At the r²SCAN level, V3GeC in Cmcm, orthorhombic shows an ε2^inter(0.5 eV) of 58, an ε2^inter(0.75 eV) of 53, an ε2^inter(1 eV) of 46, an ε2^inter(1.25 eV) of 38, an ε2^inter(1.5 eV) of 31 and an ε2^inter(2 eV) of 20. At the r²SCAN level, CrRh2Zn in Fm-3m, cubic shows an ε2^inter(3 eV) of 18 and an ε2^inter(5 eV) of 7.1. According to r²SCAN, Hf5In3B in P63/mcm, hexagonal has an ε2^inter(0.5 eV) of 54, an ε2^inter(0.75 eV) of 40, an ε2^inter(1 eV) of 28, an ε2^inter(1.25 eV) of 28, an ε2^inter(1.5 eV) of 25 and an ε2^inter(2 eV) of 18. According to r²SCAN, Ti3Co2Rh in P4/mmm, tetragonal has an ε2^inter(0.5 eV) of 55, an ε2^inter(0.75 eV) of 36, an ε2^inter(1 eV) of 28, an ε2^inter(1.25 eV) of 22, an ε2^inter(1.5 eV) of 16 and an ε2^inter(2 eV) of 17. At the r²SCAN level, Zr2RuPd in P4/mmm, tetragonal shows an ε2^inter(0.5 eV) of 65, an ε2^inter(0.75 eV) of 37, an ε2^inter(1 eV) of 34, an ε2^inter(1.25 eV) of 23, an ε2^inter(1.5 eV) of 16 and an ε2^inter(2 eV) of 17. According to r²SCAN, Fe2IrZn in P4/mmm, tetragonal has an ε2^inter(3 eV) of 14 and an ε2^inter(5 eV) of 7.4. At the r²SCAN level, CaMg6Zn2 in P4/mmm, tetragonal shows an ε2^inter(3 eV) of 3.4 and an ε2^inter(5 eV) of 1.5. According to r2SCAN+rVV10, BaCaAg2Bi2 in P-3m1, trigonal has an ε2^inter(0.5 eV) of 4.3, an ε2^inter(0.75 eV) of 4.7, an ε2^inter(1 eV) of 5.7, an ε2^inter(1.25 eV) of 7.7, an ε2^inter(1.5 eV) of 12 and an ε2^inter(2 eV) of 21. At the r²SCAN level, LaCo2GeB in I4mm, tetragonal shows an ε2^inter(3 eV) of 14 and an ε2^inter(5 eV) of 7.3. According to r²SCAN, La4PdIn in C2/c, monoclinic has an ε2^inter(3 eV) of 8.2 and an ε2^inter(5 eV) of 5.5. At the r²SCAN level, YTiGa in P4/nmm, tetragonal shows an ε2^inter(0.5 eV) of 32, an ε2^inter(0.75 eV) of 23, an ε2^inter(1 eV) of 24, an ε2^inter(1.25 eV) of 20, an ε2^inter(1.5 eV) of 21 and an ε2^inter(2 eV) of 19. At the r²SCAN level, Sr3Zn3Si2 in Cmcm, orthorhombic shows an ε2^inter(3 eV) of 8.9 and an ε2^inter(5 eV) of 5.6.